We ran LAK on L10 PtNi (remark: doubtful: it includes the strain energy of another functional's geometry) and found that its energy relative to the P2 phase is -19.09 meV atom⁻¹.